First-principles data

rev-vdW-DF2 on r²SCAN+rVV10 geometries gives one Ti atom on free-standing pristine monolayer h-BN (remark: the same calculation in r2SCAN+rVV10 missed its lab check) a binding energy (at its deepest site, against the free atom, positive if bound) of 0.91 eV and an energy relative to the free atom (at the transition state for passing through) of 3.38 eV.
HSE06 on r²SCAN+rVV10 geometries gives anatase-type TiO2 doped with 2 Ti-site La and 2 O-site Cl per 8 formula units (lowest arrangement found, stress-free, space group P-1) (remark: not checked against measurements; the anatase cell is probably only metastable; the anatase cell is partly reconstructed) a computed band gap of 4.41 eV.
LDA gives wurtzite Al0.75Sc0.25N with Zn on 8.33% of the cation sites and Hf on 8.33% of the cation sites (stress-free, one quasi-random Al28Sc12Hf4Zn4N48 cell) (remark: not checked against measurements) a lattice constant a of 3.265 Å and a lattice constant c of 4.939 Å.
scalar-relativistic LDA gives a free pair of neutral tellurium and osmium atoms (lowest electronic state found, head-on collision, by centre-of-mass energy) (remark: not checked against measurements) a distance of closest approach (at 300 eV) of 1.005 Å, a distance of closest approach (at 1000 eV) of 0.754 Å and a distance of closest approach (at 3000 eV) of 0.556 Å.
ωB97M-V//r²SCAN+rVV10 gives the etch step (*Si)SiH2Cl → *SiH + SiHCl(g) (SiHCl leaving) on Si(111), with one H on each top Si atom (1.15 nm² cell) (remark: r2SCAN+rVV10 missed its lab check on barriers; the products lie above the transition state; the saddle covers only part of the step) an activation barrier of 1.89 eV and an overall barrier (largest rise from any state to a later one, desorption included) of 2.28 eV.
HSE06 on r²SCAN geometries gives an In atom (bonded to 6 O; 3.66 Å from the defect) at an O vacancy holding one H (charge -1; as H on metal; the missing O was bonded to 3 In; nearest metals In at 1.4 Å, In at 1.9 Å, In at 2.3 Å, In at 3.1 Å and In at 3.8 Å) in amorphous In2O3 (remark: such values missed their lab check, which had only other elements; a learned potential made the glass; metals trap two of the electrons, and in HSE06 such forms are almost never as stable as charge +1; the sign means little, as η is near 1) a quadrupole coupling C_Q of ¹¹⁵In of 123 MHz.
rev-vdW-DF2//r²SCAN+rVV10 predicts that bis(cyclopentadienyl)dimethylhafnium adsorbed on a full inhibitor layer of acetic acid (bound by AcOH + NH2* → C2H3O2* + NH3; 4.3 per nm²) on amorphous Si3N4 with 4.3 NH2 and 4.3 NH per nm² (1.16 nm² cell) (remark: not checked against measurements; one patch of a glass that a learned potential made; the slab has a lower form) has a molecular adsorption energy (negative if bound) of -0.75 eV.
HSE06 ΔSCF on r²SCAN geometries predicts that P_Ge–Si_Ge in diamond-cubic Ge (at the measured lattice, charge +1, atom: Ge with 1 P at 2.43 Å and 3 Ge at 2.46 to 2.47 Å, 2.4 Å from the defect) (remark: such values missed their lab check; one k-point can split like atoms by about 0.3 eV) has a core-level Ge 2p binding-energy shift (relative to the perfect crystal) of 0.63 eV.